Simulation summary

With PBEsol on HSE06 geometries, we obtain for a Si atom occupying an Al lattice site adjacent to an Al-site vacancy in alpha-aluminum(III) oxide (q = +1, S = 3/2, approximately C3 symmetry) (remark: the ground state is unsure) a summed spin population Σρ(Al) of -0.01 electrons, a summed spin population Σρ(O) of 3.01 electrons and a summed spin population Σρ(Si) of 0.00 electrons.